Calculated properties

Calculations on Ga substituting for Re at the I2 intrinsic stacking fault on (0001) in Re (space group P6_3/mmc) with DFT-r2SCAN (remark: this method missed its lab check; the reference site may not be converged) yield a Δγ per 1% of sites (dilute random solution estimate) of 13.7 mJ/m².
Calculations on lanthanum on a platinum site at a coherent twin boundary (CTB) on (111) in Pt (space group Fm-3m) with DFT-r2SCAN (remark: this method missed its lab check) yield a Δγ per 1% of sites (dilute random solution estimate) of -15.5 mJ/m².
With DFT-r2SCAN, we obtain for Te on Ru's site at the I1 stacking fault on (0001) in Ru (space group P63/mmc) (remark: this method missed its lab check; the reference site may not be converged) a Δγ per 1% of sites (dilute random solution estimate) of -27.5 mJ/m².
Calculations on Au-site Re at the (111) ISF in Au (space group Fm-3m) with DFT-r2SCAN (remark: this method missed its lab check) yield a Δγ per 1% of sites (dilute random solution estimate) of 6.0 mJ/m².
With DFT-r2SCAN, we obtain for yttrium on a copper site at a coherent twin boundary (CTB) on (111) in Cu (space group Fm-3m) (remark: this method missed its lab check) a Δγ per 1% of sites (dilute random solution estimate) of -1.4 mJ/m².
Calculations on Re substituting for Zr at the I2 intrinsic stacking fault on (0001) in Zr (space group P6_3/mmc) with DFT-r2SCAN (remark: this method missed its lab check; a lower structure may be missing; may be too low, as whole planes slid) yield a Δγ per 1% of sites (dilute random solution estimate) of -14.8 mJ/m².
Calculations on Be substituting for Hf at the I2 intrinsic stacking fault on (0001) in Hf (space group P6_3/mmc) with DFT-r2SCAN (remark: this method missed its lab check) yield a Δγ per 1% of sites (dilute random solution estimate) of -10.9 mJ/m².
With r2SCAN (VASP), we obtain for Pd on Al's site at the intrinsic stacking fault on (111) in Al (space group Fm-3m) (remark: this method missed its lab check) a Δγ per 1% of sites (dilute random solution estimate) of 4.6 mJ/m².
Calculations on manganese on a silver site at a coherent twin boundary (CTB) on (111) in Ag (space group Fm-3m) with DFT-r2SCAN (remark: this method missed its lab check) yield a Δγ per 1% of sites (dilute random solution estimate) of 0.0 mJ/m².
With DFT-r2SCAN, we obtain for Li substituting for Os at the I2 intrinsic stacking fault on (0001) in Os (space group P6_3/mmc) (remark: this method missed its lab check; the reference site may not be converged) a Δγ per 1% of sites (dilute random solution estimate) of -24.7 mJ/m².
Calculations on arsenic on a phosphorus site at a coherent twin boundary (CTB) on (111) in GaP (space group F-43m) (rotational twin, charge state 0) with r2SCAN (VASP) (remark: not checked against measurements; no larger than its uncertainty) yield a change in the fault energy per 1% of sites (of the P sites, estimated for a dilute random solution) of 0.0 mJ/m².
Calculations on Rh-site Pt at the (111) ISF in Rh (space group Fm-3m) with DFT-r2SCAN (remark: this method missed its lab check) yield a Δγ per 1% of sites (dilute random solution estimate) of 2.9 mJ/m².
Calculations on Sb_As at the (111) extrinsic stacking fault in GaAs (space group F-43m) (q = 0) with r2SCAN (VASP) (remark: not checked against measurements; no larger than its uncertainty) yield a change in the fault energy per 1% of sites (of the As sites, estimated for a dilute random solution) of -0.1 mJ/m².
Calculations on Ti on Ir's site at the intrinsic stacking fault on (111) in Ir (space group Fm-3m) with DFT-r2SCAN (remark: this method missed its lab check) yield a Δγ per 1% of sites (dilute random solution estimate) of -26.1 mJ/m².